Within r2SCAN+rVV10, tetragonal MgF2(110) on a cubic VN(100) substrate (remark: this method missed its lab check) is found to have a film electronic permittivity (out-of-plane) of 1.96.